Computed values

According to MEAM (force field), TiAl2 (space group Cmmm, #65) (under uniaxial strain of +2.25% in the [001] direction, other dimensions fixed) has a ΔE vs. the undeformed cell of 4.947 meV/atom and a σ_uniaxial (tensile > 0) of 4.221 GPa.

According to SevenNet-l3i5 (machine-learned potential), Cu2CdSnTe2S2 (space group Fmm2, #42) (+2% (001) biaxial strain) has a ΔE vs. the undeformed cell of 2.971 meV/atom and a direction-averaged in-plane stress σ_ip (positive for tension) of 0.910 GPa.

At the PET-OMAD-S (machine-learned potential) level, TaW4CN4 (space group P-6m2, #187) (+2% (0001) biaxial strain) shows a ΔE vs. the undeformed cell of 14.44 meV/atom and a direction-averaged in-plane stress σ_ip (positive for tension) of 11.11 GPa.

According to MACE-MPA-0+D3(BJ) (machine-learned potential), CaZn3O4 (space group Amm2, #38) (+1% (010) biaxial strain) has a ΔE vs. the undeformed cell of 1.485 meV/atom and a direction-averaged in-plane stress σ_ip (positive for tension) of 1.707 GPa.

At the PET-OMat-S (machine-learned potential) level, Ti3Pd3GeSi2 (space group P-62m, #189) (-1.2% (0001) biaxial strain) shows a ΔE vs. the undeformed cell of 2.488 meV/atom and a direction-averaged in-plane stress σ_ip (positive for tension) of -2.343 GPa.

At the LAK level, a sheet of PtSe2 (+1% uniaxial strain in its plane, at right angles to a shortest lattice vector, other dimensions held) shows a ΔE vs. the undeformed cell of 0.998 meV/atom and an in-plane uniaxial stress (+ tensile, − compressive) of 0.810 N/m.

According to r²SCAN, ordered In0.75Al0.25Sb0.5As0.5 (space group C2, #5) (-1.6% (100) biaxial strain) has a ΔE vs. the undeformed cell of 3.847 meV/atom and a direction-averaged in-plane stress σ_ip (positive for tension) of -1.295 GPa.

According to PET-OMat-S (machine-learned potential), AgAlTe2 (space group Pm) (-1.5% uniaxial strain along [100]) has a ΔE vs. the undeformed cell of 0.429 meV/atom and a σ_uniaxial (tensile > 0) of -0.309 GPa.

According to rigid-ion Morse (force field), ordered Mg0.75Zn0.25O (space group R-3m, #166) (-0.5% axial strain in the [0001] direction) has a ΔE vs. the undeformed cell of 0.182 meV/atom and a σ_uniaxial (tensile > 0) of -1.299 GPa.

At the GGA-PBEsol level, scandium pyrogermanate (Sc2Ge2O7) (space group Fd-3m, #227) (+0.8% (111) biaxial strain) shows a ΔE vs. the undeformed cell of 1.512 meV/atom and a direction-averaged in-plane stress σ_ip (positive for tension) of 3.196 GPa.

At the Stillinger-Weber (force field) level, ordered ZnS0.5Se0.5 (space group P-4m2, #115) (+1.5% (001) biaxial strain) shows a ΔE vs. the undeformed cell of 2.992 meV/atom and a direction-averaged in-plane stress σ_ip (positive for tension) of 1.477 GPa.

At the PET-MAD-S 1.6 (machine-learned potential) level, niobium dioxide (NbO2) (space group I4_1/amd, #141) (+0.5% axial strain in the [110] direction) shows a ΔE vs. the undeformed cell of 0.207 meV/atom and a σ_uniaxial (tensile > 0) of 1.106 GPa.

At the GGA-PBE level, Ta3VO10 (space group Pm) (-2% uniaxial strain along [100]) shows a ΔE vs. the undeformed cell of 4.912 meV/atom and a σ_uniaxial (tensile > 0) of -6.607 GPa.

According to PBE+D3(BJ), In2PAs (space group P-4m2) (+1% biaxial strain in the (001) plane, other dimensions held) has a ΔE vs. the undeformed cell of 2.043 meV/atom and a direction-averaged in-plane stress σ_ip (positive for tension) of 1.210 GPa.

According to LDA, rhombohedral graphite (carbon) (+1.5% (0001) biaxial strain) (remark: doubtful: the pseudopotential, basis or grid may have caused an error) has a ΔE vs. the undeformed cell of 12.96 meV/atom.

According to PW91, ZrSnSi2O8 (space group Immm, #71) (-3% (001) biaxial strain) (remark: doubtful: it includes the strain energy of another functional's geometry) has a ΔE vs. the undeformed cell of 64.98 meV/atom.

According to SCAN, ordered Cd0.5Zn0.5O (space group P3m1, #156) (-1% (0001) biaxial strain) has a ΔE vs. the undeformed cell of 1.531 meV/atom and a direction-averaged in-plane stress σ_ip (positive for tension) of -1.528 GPa.

According to PET-OMat-S+D3(BJ) (machine-learned potential), BiSbS2 (space group P3m1, #156) (+3.6% (0001) biaxial strain) has a ΔE vs. the undeformed cell of 14.32 meV/atom and a direction-averaged in-plane stress σ_ip (positive for tension) of 2.391 GPa.

At the PET-OMat-S (machine-learned potential) level, ordered Ge0.8Si0.2 (space group C2/m, #12) (+1.6% (100) biaxial strain) shows a ΔE vs. the undeformed cell of 5.006 meV/atom and a direction-averaged in-plane stress σ_ip (positive for tension) of 2.132 GPa.

At the CHGNet 0.3.0 (machine-learned potential) level, Nb2TiVO8 (space group Cm, #8) (-0.75% axial strain in the [001] direction) shows a ΔE vs. the undeformed cell of 0.213 meV/atom and a σ_uniaxial (tensile > 0) of -0.656 GPa.

According to GGA-PBEsol, In4PSb3 (space group Cm) (+0.8% biaxial strain in the (010) plane) has a ΔE vs. the undeformed cell of 1.154 meV/atom and a direction-averaged in-plane stress σ_ip (positive for tension) of 0.722 GPa.

According to MACE-MPA-0 (machine-learned potential), Hf2ZrNb2N5 (space group R-3m, #166) (+1% (0001) biaxial strain) has a ΔE vs. the undeformed cell of 2.340 meV/atom and a direction-averaged in-plane stress σ_ip (positive for tension) of 3.264 GPa.

According to AM05+U, Ni2AsBr (space group P-4m2, #115) (+2.4% axial strain in the [100] direction) has a ΔE vs. the undeformed cell of 2.471 meV/atom and a σ_uniaxial (tensile > 0) of 1.955 GPa.

At the PET-OMAD-S (machine-learned potential) level, WMo3C4 (space group P63/mmc) (+2.4% biaxial strain in the (0001) plane, other dimensions held) shows a ΔE vs. the undeformed cell of 26.63 meV/atom and a direction-averaged in-plane stress σ_ip (positive for tension) of 16.44 GPa.